At the RPBE on rescaled r2SCAN geometries level, an additional C atom in a-W<sub>2</sub>C (in one cell, at the highest saddle of the easiest endless path, with nearby atoms W 1.92, W 1.92, W 2.07, W 2.13 Å away, without zero-point energy) (remark: not checked against measurements; an unconverged hop may be higher; exchange with the host's own atoms wasn't searched, and may be easier; for H in metallic glasses such barriers are mostly above the measured ones; a learned potential made the glass) shows an activation energy for carbon permeation per atom, relative to diamond of 2.33 eV and an E<sub>a</sub> for diffusion of 2.16 eV. At the RPBE on rescaled r2SCAN geometries level, an extra Ar atom in amorphous Ru50Ta50 (in one cell, at the highest saddle of the easiest endless path, with nearby atoms Ru 2.32, Ta 2.34, Ru 2.39, Ta 2.70 Å away, without zero-point energy) (remark: not checked against measurements; for H in metallic glasses such barriers are mostly above the measured ones; a learned potential made the glass) shows a permeation activation energy E<sub>perm</sub> per argon atom, from the gas phase of 8.92 eV. According to RPBE on rescaled r2SCAN geometries, an additional B atom in a-WN (in one cell, at the highest saddle of the easiest endless path, with nearby atoms N 1.48, N 1.50, W 2.14, W 2.31, W 2.60 Å away, without zero-point energy) (remark: not checked against measurements; for H in metallic glasses such barriers are mostly above the measured ones; a learned potential made the glass) has an E<sub>a</sub> for permeation per atom, referenced to α-rhombohedral B of 2.25 eV. At the r2SCAN meta-GGA level, an additional F atom in a-Ru<sub>70</sub>Ta<sub>30</sub> (in one cell, at the highest saddle of the easiest endless path, with nearby atoms Ta 2.04, Ta 2.06, Ru 2.24 Å away, without zero-point energy) (remark: not checked against measurements; for H in metallic glasses such barriers are mostly above the measured ones; a learned potential made the glass) shows a per-atom activation energy of the permeation coefficient with F<sub>2</sub> gas as the reference state of 0.46 eV. According to RPBE on rescaled r2SCAN geometries, an additional S atom in a-Ti<sub>35</sub>Si<sub>22</sub>N<sub>43</sub> (in one cell, at the highest saddle of the easiest endless path, with nearby atoms Ti 2.26, Ti 2.28, Ti 2.33, Ti 2.33, N 2.38, Ti 2.38 Å away, without zero-point energy) (remark: not checked against measurements; for H in metallic glasses such barriers are mostly above the measured ones; a learned potential made the glass) has a per-atom permeation barrier with respect to gaseous triplet S<sub>2</sub> of 2.38 eV. At the PBEsol on rescaled r2SCAN geometries level, an additional He atom in a-W<sub>2</sub>N (mean over cells, without zero-point energy) (remark: not checked against measurements; leaves out a cell with no converged saddle; for H in metallic glasses such barriers are mostly above the measured ones; a learned potential made the glass) shows a permeation activation energy E<sub>perm</sub> per helium atom, from the gas phase of 4.12 eV and an E<sub>a</sub> for diffusion of 3.13 eV. At the r2SCAN meta-GGA level, an additional C atom in a-Mo<sub>2</sub>C (mean over cells, without zero-point energy) (remark: not checked against measurements; exchange with the host's own atoms wasn't searched, and may be easier; for H in metallic glasses such barriers are mostly above the measured ones; a learned potential made the glass) shows an activation energy for carbon permeation per atom, relative to diamond of 2.38 eV. At the RPBE on rescaled r2SCAN geometries level, an additional O atom in a-W<sub>39</sub>Si<sub>23</sub>N<sub>38</sub> (mean over cells, without zero-point energy) (remark: not checked against measurements; a cell of the glass isn't fully settled; the settled glass's own saddles weren't calculated, which makes the barrier unsure; a lower path may have been missed; for H in metallic glasses such barriers are mostly above the measured ones; a learned potential made the glass) shows a per-atom permeation barrier with respect to gaseous triplet O<sub>2</sub> of -0.06 eV.